Relaxed structures from a DFT study of B on Si's site at the Si core of the Frank partial of vacancy type in SiC (P63mc)

They can include metastable forms and reference structures, such as a clean host or a free molecule. Learned potentials proposed many of the starting structures, and made any amorphous part.

The defect in the perfect supercell (BC384Si383, net moment 1 μB), relaxed in r2SCAN:
768
Lattice="15.992 -20.1532 0 15.992 20.1532 0 0 0 12.3107" pbc="T T T"
Si 17.768 -17.635 0
C 17.768 -15.74 0.001
Si 15.991 -15.117 0
C 10.66 -13.228 0.001
C 15.991 -13.228 0.001
C 21.322 -13.228 0.001
Si 14.214 -12.597 0.001
Si 19.545 -12.597 0.001
C 8.883 -10.702 0.001
C 14.214 -10.702 0.001
C 19.545 -10.702 0.001
Si 10.66 -10.078 0.001
Si 15.991 -10.078 0.001
Si 21.322 -10.078 0.001
C 10.659 -8.189 0.001
C 15.991 -8.19 0.001
C 21.323 -8.19 0.001
Si 7.103 -7.557 0.001
Si 12.436 -7.558 0.001
Si 17.768 -7.559 0.001
Si 23.1 -7.558 0.001
C 7.1 -5.662 0.002
C 12.435 -5.664 0.001
C 17.768 -5.664 0.001
C 23.1 -5.664 0
Si 5.321 -5.037 0.002
Si 10.657 -5.04 0.001
Si 15.99 -5.04 0.001
Si 21.323 -5.04 0.001
Si 26.655 -5.04 0.001
C 10.655 -3.151 0.001
C 15.99 -3.152 0.001
C 21.324 -3.152 0
C 26.657 -3.152 0.001
C 5.3 -3.15 0.011
Si 3.504 -2.526 0.017
Si 8.877 -2.521 0.002
Si 14.213 -2.521 0.001
Si 19.546 -2.521 0.001
Si 24.88 -2.521 0
C 3.551 -0.629 0.001
C 8.881 -0.626 0.001
C 14.213 -0.626 0.001
C 19.546 -0.626 0.001
C 24.878 -0.626 0.001
C 30.208 -0.628 0.001
Si 5.327 -0.005 0.001
Si 10.658 -0.002 0.001
Si 15.991 -0.002 0.001
Si 21.323 -0.003 0.001
Si 26.655 -0.003 0.001
C 5.329 1.885 0.001
C 10.659 1.886 0.001
C 15.991 1.886 0.001
C 21.322 1.886 0.001
C 26.654 1.886 0.001
Si 7.106 2.517 0.001
Si 12.436 2.517 0.001
Si 17.768 2.517 0.001
Si 23.099 2.517 0.001
Si 28.43 2.517 0
C 7.106 4.412 0.001
C 12.437 4.412 0.001
C 17.768 4.412 0.001
C 23.099 4.412 0.001
C 28.43 4.412 0.001
Si 5.33 5.037 0
Si 10.66 5.036 0.001
Si 15.991 5.036 0.001
Si 21.322 5.036 0.001
Si 26.652 5.036 0.001
C 10.661 6.925 0.001
C 15.991 6.924 0.001
C 21.322 6.925 0.001
Si 8.884 7.556 0.001
Si 14.214 7.556 0.001
Si 19.545 7.555 0.001
Si 24.875 7.556 0.001
C 19.544 9.45 0.001
C 8.884 9.451 0.001
C 14.214 9.45 0.001
Si 10.661 10.075 0.001
Si 15.991 10.073 0.001
Si 21.321 10.075 0.001
C 10.662 11.963 0.001
C 15.992 11.961 0.001
C 21.319 11.965 0.002
Si 12.438 12.595 0.001
Si 17.768 12.59 0
C 12.44 14.489 0.001
C 17.768 14.482 0
Si 16 15.117 0.015
Si 14.253 17.628 0.032
C 16.06 17.028 0.118
Si 15.102 -17.636 1.54
C 15.103 -15.74 1.54
Si 13.325 -15.117 1.54
Si 18.657 -15.117 1.54
C 13.326 -13.228 1.54
C 18.657 -13.228 1.54
Si 11.548 -12.597 1.54
Si 16.88 -12.597 1.54
C 11.548 -10.702 1.54
C 16.88 -10.702 1.54
C 22.211 -10.702 1.54
Si 7.994 -10.078 1.54
Si 13.325 -10.078 1.54
Si 18.657 -10.078 1.54
C 7.993 -8.189 1.54
C 13.325 -8.19 1.54
C 18.657 -8.19 1.54
C 23.988 -8.19 1.539
Si 9.77 -7.558 1.54
Si 15.102 -7.559 1.54
Si 20.434 -7.559 1.54
Si 25.765 -7.558 1.539
C 9.768 -5.663 1.54
C 15.101 -5.664 1.54
C 20.434 -5.664 1.539
C 25.766 -5.664 1.539
Si 7.989 -5.039 1.54
Si 13.324 -5.04 1.54
Si 18.657 -5.04 1.54
Si 23.989 -5.04 1.539
C 7.985 -3.151 1.54
C 13.323 -3.151 1.54
C 18.657 -3.152 1.54
C 23.99 -3.151 1.539
C 29.319 -3.154 1.539
C 2.525 -3.125 1.54
Si 6.203 -2.521 1.54
Si 11.545 -2.521 1.54
Si 16.879 -2.521 1.54
Si 22.213 -2.521 1.539
Si 27.546 -2.521 1.539
C 6.215 -0.626 1.54
C 11.547 -0.626 1.54
C 16.88 -0.626 1.54
C 22.212 -0.626 1.54
C 27.545 -0.626 1.54
C 0.887 -0.476 1.54
Si 2.681 -0.006 1.54
Si 7.992 -0.003 1.54
Si 13.325 -0.002 1.54
Si 18.657 -0.003 1.54
Si 23.989 -0.003 1.54
Si 29.322 -0.003 1.54
C 2.667 1.894 1.54
C 7.994 1.886 1.54
C 13.325 1.886 1.54
C 18.657 1.886 1.54
C 23.988 1.886 1.54
C 29.319 1.886 1.54
Si 4.446 2.519 1.54
Si 9.771 2.518 1.54
Si 15.102 2.517 1.54
Si 20.434 2.517 1.54
Si 25.765 2.517 1.54
C 4.442 4.414 1.54
C 9.771 4.413 1.54
C 15.102 4.412 1.54
C 20.433 4.412 1.54
C 25.764 4.412 1.54
Si 7.995 5.036 1.54
Si 13.325 5.036 1.54
Si 18.656 5.035 1.54
Si 23.987 5.036 1.54
C 7.995 6.925 1.54
C 13.326 6.925 1.54
C 18.656 6.924 1.54
C 23.987 6.925 1.54
Si 6.218 7.556 1.54
Si 11.549 7.556 1.54
Si 16.879 7.555 1.54
Si 22.21 7.556 1.54
C 16.879 9.449 1.54
C 11.549 9.45 1.54
C 22.209 9.451 1.54
Si 7.996 10.075 1.54
Si 13.326 10.074 1.54
Si 18.656 10.072 1.54
C 13.326 11.962 1.54
C 18.655 11.961 1.54
Si 15.103 12.591 1.54
Si 20.427 12.598 1.54
C 15.103 14.483 1.54
C 20.421 14.498 1.54
Si 13.327 15.112 1.539
Si 18.639 15.116 1.54
B 16.88 17.288 1.54
C 16.061 17.028 2.96
Si 14.254 17.628 3.046
C 15.99 -18.259 3.081
Si 17.768 -17.635 3.079
C 17.768 -15.74 3.079
Si 15.991 -15.117 3.079
C 10.66 -13.228 3.078
C 15.991 -13.228 3.078
C 21.322 -13.228 3.079
Si 14.214 -12.597 3.078
Si 19.545 -12.597 3.079
C 8.883 -10.702 3.078
C 14.214 -10.702 3.078
C 19.545 -10.702 3.078
Si 10.66 -10.078 3.078
Si 15.991 -10.078 3.078
Si 21.322 -10.078 3.078
C 10.659 -8.189 3.078
C 15.991 -8.19 3.078
C 21.323 -8.19 3.078
Si 7.103 -7.557 3.078
Si 12.436 -7.558 3.078
Si 17.768 -7.559 3.078
Si 23.1 -7.558 3.078
C 7.1 -5.662 3.078
C 12.435 -5.664 3.078
C 17.768 -5.664 3.078
C 23.1 -5.664 3.078
Si 5.321 -5.037 3.077
Si 10.657 -5.04 3.078
Si 15.99 -5.04 3.078
Si 21.323 -5.04 3.078
Si 26.655 -5.04 3.078
C 10.655 -3.151 3.078
C 15.99 -3.152 3.078
C 21.324 -3.152 3.079
C 26.657 -3.152 3.078
C 5.3 -3.15 3.068
Si 3.504 -2.526 3.063
Si 8.877 -2.521 3.077
Si 14.213 -2.521 3.078
Si 19.546 -2.521 3.078
Si 24.88 -2.521 3.078
C 3.551 -0.629 3.078
C 8.881 -0.626 3.078
C 14.213 -0.626 3.078
C 19.546 -0.626 3.078
C 24.878 -0.626 3.078
C 30.208 -0.628 3.078
Si 5.327 -0.005 3.079
Si 10.658 -0.002 3.078
Si 15.991 -0.002 3.078
Si 21.323 -0.003 3.078
Si 26.655 -0.003 3.078
Si 31.975 -0.006 3.094
C 5.329 1.885 3.079
C 10.659 1.886 3.079
C 15.991 1.886 3.078
C 21.322 1.886 3.078
C 26.654 1.886 3.078
Si 7.106 2.517 3.079
Si 12.436 2.518 3.079
Si 17.768 2.517 3.078
Si 23.099 2.517 3.078
Si 28.43 2.517 3.079
C 7.106 4.412 3.079
C 12.437 4.412 3.079
C 17.768 4.412 3.078
C 23.099 4.412 3.078
C 28.43 4.412 3.078
Si 5.33 5.037 3.079
Si 10.66 5.036 3.079
Si 15.991 5.036 3.079
Si 21.322 5.036 3.078
Si 26.652 5.036 3.078
C 10.661 6.925 3.079
C 15.991 6.924 3.079
C 21.322 6.925 3.078
Si 8.884 7.556 3.078
Si 14.214 7.556 3.079
Si 19.545 7.555 3.078
Si 24.875 7.556 3.078
C 19.544 9.45 3.079
C 8.884 9.451 3.078
C 14.214 9.45 3.078
Si 10.661 10.075 3.078
Si 15.991 10.073 3.078
Si 21.321 10.075 3.078
C 10.662 11.963 3.078
C 15.992 11.961 3.078
C 21.319 11.965 3.077
Si 12.438 12.595 3.078
Si 17.768 12.59 3.079
C 12.44 14.489 3.078
C 17.768 14.482 3.079
Si 16 15.117 3.064
Si 15.101 -17.634 4.622
C 15.102 -15.739 4.618
Si 13.325 -15.117 4.617
Si 18.657 -15.117 4.618
C 13.325 -13.228 4.617
C 18.657 -13.228 4.617
Si 11.548 -12.597 4.617
Si 16.88 -12.597 4.617
C 11.548 -10.702 4.617
C 16.88 -10.702 4.617
C 22.211 -10.702 4.617
Si 7.994 -10.078 4.617
Si 13.325 -10.078 4.617
Si 18.657 -10.078 4.617
C 7.993 -8.189 4.617
C 13.325 -8.19 4.617
C 18.657 -8.19 4.617
C 23.989 -8.189 4.617
Si 9.77 -7.558 4.617
Si 15.102 -7.559 4.617
Si 20.434 -7.558 4.617
Si 25.766 -7.558 4.617
C 9.768 -5.663 4.617
C 15.101 -5.664 4.617
C 20.434 -5.664 4.617
C 25.767 -5.663 4.617
Si 7.99 -5.04 4.616
Si 13.324 -5.04 4.617
Si 18.657 -5.04 4.617
Si 23.99 -5.04 4.617
C 2.664 -3.155 4.62
C 7.984 -3.151 4.614
C 13.323 -3.151 4.617
C 18.657 -3.152 4.617
C 23.991 -3.151 4.617
C 29.344 -3.149 4.6
Si 6.202 -2.521 4.611
Si 11.545 -2.521 4.617
Si 16.879 -2.521 4.617
Si 22.213 -2.521 4.617
Si 27.557 -2.521 4.609
C 0.887 -0.629 4.617
C 6.215 -0.626 4.617
C 11.547 -0.626 4.617
C 16.88 -0.626 4.617
C 22.212 -0.626 4.617
C 27.544 -0.626 4.616
Si 2.662 -0.003 4.615
Si 7.992 -0.003 4.617
Si 13.324 -0.002 4.617
Si 18.657 -0.003 4.617
Si 23.989 -0.003 4.617
Si 29.319 -0.005 4.617
C 2.664 1.886 4.617
C 7.994 1.886 4.617
C 13.325 1.886 4.617
C 18.657 1.886 4.617
C 23.988 1.886 4.617
C 29.318 1.885 4.617
Si 4.441 2.517 4.617
Si 9.771 2.517 4.617
Si 15.102 2.517 4.617
Si 20.434 2.517 4.617
Si 25.765 2.517 4.617
C 4.441 4.412 4.617
C 9.771 4.412 4.617
C 15.102 4.412 4.617
C 20.433 4.412 4.617
C 25.764 4.412 4.617
Si 7.995 5.036 4.617
Si 13.325 5.036 4.617
Si 18.656 5.036 4.617
Si 23.987 5.036 4.617
C 7.995 6.925 4.617
C 13.326 6.925 4.617
C 18.656 6.924 4.617
C 23.987 6.925 4.617
Si 6.219 7.557 4.617
Si 11.549 7.557 4.617
Si 16.879 7.556 4.617
Si 22.21 7.556 4.617
C 11.55 9.452 4.617
C 16.879 9.45 4.617
C 22.209 9.451 4.617
Si 7.996 10.075 4.617
Si 13.327 10.076 4.617
Si 18.656 10.073 4.618
C 13.329 11.966 4.617
C 18.656 11.961 4.618
Si 15.106 12.598 4.613
Si 20.432 12.594 4.618
C 15.11 14.5 4.609
C 20.431 14.488 4.618
Si 13.332 15.117 4.613
Si 18.656 15.111 4.618
Si 16.889 17.627 4.573
C 15.998 17.004 6.136
Si 14.223 17.632 6.149
C 15.992 -18.268 6.156
Si 17.768 -17.636 6.156
C 17.768 -15.741 6.156
Si 15.992 -15.117 6.157
C 10.66 -13.228 6.156
C 15.991 -13.228 6.156
C 21.322 -13.228 6.156
Si 14.214 -12.597 6.156
Si 19.545 -12.597 6.156
C 8.883 -10.702 6.156
C 14.214 -10.702 6.156
C 19.545 -10.702 6.156
Si 10.659 -10.078 6.156
Si 15.991 -10.078 6.156
Si 21.323 -10.078 6.156
C 10.659 -8.189 6.156
C 15.991 -8.19 6.156
C 21.323 -8.189 6.156
Si 7.105 -7.559 6.156
Si 12.436 -7.558 6.156
Si 17.768 -7.559 6.156
Si 23.1 -7.558 6.156
C 7.104 -5.664 6.156
C 12.435 -5.664 6.156
C 17.768 -5.664 6.156
C 23.101 -5.664 6.156
Si 5.327 -5.04 6.156
Si 10.657 -5.04 6.156
Si 15.99 -5.04 6.156
Si 21.324 -5.04 6.156
Si 26.659 -5.039 6.155
C 5.325 -3.152 6.156
C 10.655 -3.152 6.155
C 15.99 -3.152 6.156
C 21.325 -3.152 6.156
C 26.665 -3.151 6.152
Si 3.549 -2.521 6.155
Si 8.876 -2.521 6.154
Si 14.212 -2.521 6.156
Si 19.547 -2.521 6.156
Si 24.884 -2.521 6.154
C 3.55 -0.626 6.155
C 8.881 -0.626 6.156
C 14.213 -0.626 6.156
C 19.546 -0.626 6.156
C 24.879 -0.626 6.156
C 30.208 -0.626 6.156
Si 5.327 -0.003 6.156
Si 10.658 -0.003 6.156
Si 15.991 -0.002 6.156
Si 21.323 -0.003 6.156
Si 26.655 -0.003 6.155
C 5.329 1.886 6.156
C 10.659 1.886 6.156
C 15.991 1.886 6.156
C 21.322 1.886 6.156
C 26.653 1.886 6.156
Si 7.106 2.518 6.156
Si 12.436 2.517 6.156
Si 17.768 2.517 6.156
Si 23.099 2.517 6.156
Si 28.43 2.517 6.156
C 7.106 4.413 6.156
C 12.437 4.412 6.156
C 17.768 4.412 6.156
C 23.099 4.412 6.156
C 28.43 4.412 6.156
Si 5.33 5.036 6.156
Si 10.66 5.037 6.156
Si 15.991 5.036 6.156
Si 21.322 5.036 6.156
Si 26.652 5.036 6.156
C 10.661 6.926 6.156
C 15.991 6.925 6.156
C 21.322 6.925 6.156
Si 8.884 7.557 6.156
Si 14.214 7.557 6.156
Si 19.545 7.555 6.156
Si 24.875 7.556 6.156
C 19.545 9.45 6.156
C 8.885 9.452 6.156
C 14.214 9.452 6.156
Si 10.662 10.076 6.156
Si 15.991 10.076 6.155
Si 21.321 10.074 6.156
C 10.663 11.965 6.156
C 15.991 11.966 6.155
C 21.321 11.963 6.156
Si 12.441 12.597 6.155
Si 17.768 12.595 6.156
C 12.444 14.492 6.154
C 17.769 14.488 6.156
Si 15.995 15.117 6.153
Si 15.992 20.147 6.156
Si 15.103 -17.637 7.695
C 15.103 -15.741 7.695
Si 13.326 -15.117 7.695
Si 18.657 -15.117 7.695
C 13.326 -13.228 7.695
C 18.657 -13.228 7.695
Si 11.549 -12.597 7.695
Si 16.88 -12.597 7.695
C 11.548 -10.702 7.695
C 16.88 -10.702 7.695
C 22.211 -10.702 7.695
Si 13.325 -10.078 7.695
Si 18.657 -10.078 7.695
C 7.994 -8.19 7.695
C 13.324 -8.189 7.695
C 18.657 -8.19 7.695
C 23.989 -8.189 7.695
Si 9.77 -7.559 7.695
Si 15.102 -7.559 7.695
Si 20.434 -7.558 7.695
Si 25.767 -7.557 7.695
C 9.769 -5.664 7.695
C 15.101 -5.664 7.695
C 20.434 -5.664 7.695
C 25.769 -5.662 7.695
Si 7.992 -5.04 7.695
Si 13.323 -5.04 7.695
Si 18.657 -5.04 7.695
Si 23.992 -5.04 7.695
C 2.664 -3.152 7.695
C 7.991 -3.152 7.695
C 13.322 -3.152 7.695
C 18.657 -3.152 7.695
C 23.995 -3.151 7.695
C 29.327 -3.15 7.695
Si 6.214 -2.521 7.695
Si 11.544 -2.521 7.695
Si 16.879 -2.521 7.695
Si 22.215 -2.521 7.695
Si 27.55 -2.52 7.695
C 0.888 -0.627 7.695
C 6.215 -0.626 7.695
C 11.547 -0.626 7.695
C 16.88 -0.626 7.695
C 22.213 -0.626 7.695
C 27.544 -0.626 7.695
Si 2.664 -0.003 7.695
Si 7.992 -0.002 7.695
Si 13.324 -0.003 7.695
Si 18.657 -0.002 7.695
Si 23.99 -0.003 7.695
Si 29.32 -0.003 7.695
C 2.664 1.886 7.695
C 7.994 1.886 7.695
C 13.325 1.886 7.695
C 18.657 1.886 7.695
C 23.988 1.886 7.695
C 29.319 1.886 7.695
Si 4.441 2.518 7.695
Si 9.771 2.518 7.695
Si 15.102 2.517 7.695
Si 20.434 2.517 7.695
Si 25.765 2.517 7.695
C 4.441 4.412 7.695
C 9.772 4.413 7.695
C 15.102 4.412 7.695
C 20.433 4.412 7.695
C 25.764 4.412 7.695
Si 7.995 5.037 7.695
Si 13.325 5.036 7.695
Si 18.656 5.036 7.695
Si 23.987 5.036 7.695
C 7.995 6.925 7.695
C 13.326 6.925 7.695
C 18.656 6.925 7.695
C 23.987 6.925 7.695
Si 6.219 7.557 7.695
Si 11.549 7.557 7.695
Si 16.879 7.557 7.695
Si 22.21 7.556 7.695
C 11.55 9.452 7.695
C 16.879 9.452 7.695
C 22.21 9.45 7.695
Si 7.996 10.075 7.695
Si 13.327 10.077 7.695
Si 18.656 10.074 7.695
Si 23.986 10.075 7.695
C 13.328 11.966 7.695
C 18.656 11.963 7.695
Si 15.105 12.598 7.695
Si 20.433 12.594 7.695
C 15.107 14.493 7.695
C 20.433 14.488 7.695
Si 13.331 15.116 7.695
Si 18.657 15.113 7.695
Si 16.881 17.632 7.695
C 15.992 -18.268 9.233
Si 17.768 -17.636 9.234
C 17.768 -15.741 9.234
Si 15.992 -15.117 9.233
C 10.66 -13.228 9.234
C 15.991 -13.228 9.234
C 21.322 -13.228 9.234
Si 14.214 -12.597 9.234
Si 19.545 -12.597 9.234
C 8.883 -10.702 9.234
C 14.214 -10.702 9.234
C 19.545 -10.702 9.234
Si 10.659 -10.078 9.234
Si 15.991 -10.078 9.234
Si 21.323 -10.078 9.234
C 10.659 -8.189 9.234
C 15.991 -8.19 9.234
C 21.323 -8.189 9.233
Si 7.105 -7.559 9.234
Si 12.436 -7.558 9.234
Si 17.768 -7.559 9.234
Si 23.1 -7.558 9.233
C 7.104 -5.664 9.234
C 12.435 -5.664 9.234
C 17.768 -5.664 9.234
C 23.101 -5.664 9.233
Si 5.327 -5.04 9.234
Si 10.657 -5.04 9.234
Si 15.99 -5.04 9.234
Si 21.324 -5.04 9.233
Si 26.658 -5.039 9.235
C 5.325 -3.152 9.234
C 10.655 -3.152 9.235
C 15.99 -3.152 9.234
C 21.325 -3.152 9.233
C 26.665 -3.151 9.237
Si 3.549 -2.521 9.235
Si 8.876 -2.521 9.236
Si 14.212 -2.521 9.234
Si 19.547 -2.521 9.233
Si 24.884 -2.521 9.235
C 3.55 -0.626 9.235
C 8.881 -0.626 9.234
C 14.213 -0.626 9.234
C 19.546 -0.626 9.234
C 24.879 -0.626 9.234
C 30.208 -0.626 9.234
Si 5.327 -0.003 9.234
Si 10.658 -0.003 9.234
Si 15.991 -0.002 9.234
Si 21.323 -0.003 9.234
Si 26.655 -0.003 9.234
C 5.329 1.886 9.234
C 10.659 1.886 9.234
C 15.991 1.886 9.234
C 21.322 1.886 9.234
C 26.653 1.886 9.234
Si 7.106 2.518 9.234
Si 12.436 2.517 9.234
Si 17.768 2.517 9.234
Si 23.099 2.517 9.234
Si 28.43 2.517 9.233
C 7.106 4.413 9.234
C 12.437 4.412 9.234
C 17.768 4.412 9.234
C 23.099 4.412 9.234
C 28.43 4.412 9.234
Si 5.33 5.036 9.234
Si 10.66 5.037 9.234
Si 15.991 5.036 9.234
Si 21.322 5.036 9.234
Si 26.652 5.036 9.234
C 10.661 6.926 9.234
C 15.991 6.925 9.233
C 21.322 6.925 9.234
Si 8.884 7.557 9.234
Si 14.214 7.557 9.234
Si 19.545 7.555 9.234
Si 24.875 7.556 9.234
C 19.545 9.45 9.233
C 8.885 9.452 9.234
C 14.214 9.452 9.234
Si 10.662 10.076 9.234
Si 15.991 10.076 9.234
Si 21.321 10.074 9.234
C 10.663 11.965 9.234
C 15.991 11.966 9.235
C 21.321 11.963 9.234
Si 12.441 12.597 9.234
Si 17.768 12.594 9.233
C 12.444 14.492 9.236
C 17.769 14.488 9.234
Si 15.995 15.117 9.237
Si 14.223 17.632 9.24
Si 15.992 20.147 9.233
C 15.998 17.004 9.253
Si 15.101 -17.634 10.768
C 15.102 -15.739 10.772
Si 13.325 -15.117 10.772
Si 18.657 -15.117 10.772
C 13.326 -13.228 10.773
C 18.657 -13.228 10.773
Si 11.548 -12.597 10.773
Si 16.88 -12.597 10.773
C 11.548 -10.702 10.773
C 16.88 -10.702 10.773
C 22.211 -10.702 10.772
Si 7.994 -10.078 10.773
Si 13.325 -10.078 10.773
Si 18.657 -10.078 10.772
C 7.993 -8.189 10.773
C 13.325 -8.19 10.773
C 18.657 -8.19 10.772
C 23.989 -8.189 10.772
Si 9.77 -7.558 10.773
Si 15.102 -7.559 10.773
Si 20.434 -7.558 10.772
Si 25.766 -7.558 10.772
C 9.768 -5.663 10.773
C 15.101 -5.664 10.773
C 20.434 -5.664 10.772
C 25.767 -5.663 10.772
Si 7.99 -5.04 10.774
Si 13.324 -5.04 10.773
Si 18.657 -5.04 10.772
Si 23.99 -5.04 10.772
C 2.664 -3.155 10.771
C 7.983 -3.151 10.777
C 13.323 -3.151 10.773
C 18.657 -3.152 10.772
C 23.991 -3.151 10.772
C 29.343 -3.149 10.789
Si 6.202 -2.521 10.779
Si 11.545 -2.521 10.773
Si 16.879 -2.521 10.772
Si 22.213 -2.521 10.772
Si 27.557 -2.521 10.78
C 0.887 -0.629 10.773
C 6.215 -0.626 10.773
C 11.547 -0.626 10.773
C 16.88 -0.626 10.773
C 22.212 -0.626 10.773
C 27.544 -0.626 10.773
Si 2.662 -0.003 10.774
Si 7.992 -0.003 10.773
Si 13.324 -0.002 10.773
Si 18.657 -0.003 10.772
Si 23.989 -0.003 10.773
Si 29.319 -0.005 10.773
C 2.664 1.886 10.773
C 7.994 1.886 10.772
C 13.325 1.886 10.773
C 18.657 1.886 10.773
C 23.988 1.886 10.773
C 29.318 1.885 10.772
Si 4.441 2.517 10.773
Si 9.771 2.517 10.773
Si 15.102 2.517 10.773
Si 20.434 2.517 10.773
Si 25.765 2.517 10.773
C 4.441 4.412 10.773
C 9.771 4.412 10.772
C 15.102 4.412 10.772
C 20.433 4.412 10.773
C 25.764 4.412 10.773
Si 7.995 5.036 10.772
Si 13.325 5.036 10.772
Si 18.656 5.036 10.773
Si 23.987 5.036 10.773
C 7.995 6.925 10.772
C 13.326 6.925 10.772
C 18.656 6.924 10.773
C 23.987 6.925 10.773
Si 6.219 7.557 10.772
Si 11.549 7.557 10.772
Si 16.879 7.556 10.772
Si 22.21 7.556 10.773
C 11.55 9.452 10.773
C 16.879 9.45 10.772
C 22.209 9.451 10.773
Si 7.996 10.075 10.772
Si 13.327 10.076 10.773
Si 18.656 10.073 10.772
C 13.329 11.966 10.773
C 18.656 11.961 10.772
Si 15.106 12.598 10.776
Si 20.432 12.594 10.772
C 15.11 14.499 10.78
C 20.431 14.488 10.772
Si 13.332 15.117 10.777
Si 18.656 15.111 10.772
Si 16.889 17.627 10.817
C 15.99 -18.259 12.309
Si 31.975 -0.007 12.296
